First-principles data

crystal  symmetry  system  experimental value  method  formation energy [eV per atom]
LiCN (lithium cyanide)  Pnma, #62  -  formation enthalpy -121 kJ/mol, or -0.418 eV/atom  r2SCAN  -0.33
V5Cr4Ru  P4/mmm, #123  -  -  r2SCAN  -0.10
K2CaI4  Pbam, #55  -  -  r2SCAN  -1.78
Ti4MoC5  P63/mmc, #194  -  -  r2SCAN  -0.85
TiFePt2  P4/mmm, #123  -  -  r2SCAN  -0.76
In2AsP  P-4m2, #115  -  -  r2SCAN  -0.38
Ti3WN4  Pm-3m  -  -  r2SCAN  -1.44
CoMnV4O12  C2  -  -  r2SCAN+U  -2.23
Y3RuO7  Amm2  -  -  r2SCAN  -3.05
Co3Zn5  Cmmm, #65  -  -  r2SCAN  0.00
HfPdZn  Pnma, #62  non-spin-polarized  -  r2SCAN  -0.54
PdP2 (palladium diphosphide)  C2/c, #15  -  -  HSE06  -0.57
Ca3Pd20Ge6  Fm-3m, #225  -  -  r2SCAN  -0.60
LuCo3B2  P6/mmm  -  -  r2SCAN  -0.44
wurtzite manganese(II) oxide  -  -  MnO (cubic, Fm-3m): formation enthalpy -385.1 kJ/mol (298 K)  r2SCAN+U  -1.97
Hf3Al3C5  P63/mmc  -  -  r2SCAN  -0.71